With r²SCAN+rVV10, we obtain for triclinic PdTeSe₄ (space group P-1) a layer exfoliation energy of 25.6 meV/Å^2.

Calculations on tetragonal Mn₆FeOsIr₂ (space group I4₁md) with DFT (r2SCAN) yield a D_calc of 11.80 g/cm³, an energy above the convex hull of competing phases of 58 meV atom⁻¹, a cohesive energy of 4.87 eV/atom and a Fermi-level density of states of 0.47 per eV per atom.

With r²SCAN+rVV10, we obtain for monoclinic Cu₃PSeS₃ (space group Pc) a D_calc of 4.66 g/cm³, an energy above the convex hull of competing phases of 0 meV atom⁻¹ and a cohesive energy of 3.82 eV/atom.

Calculations on rhombohedral CuTa(BO₃)₂ (space group R-3) with DFT (r2SCAN) yield a total magnetic moment per atom of 0.00 μB/atom.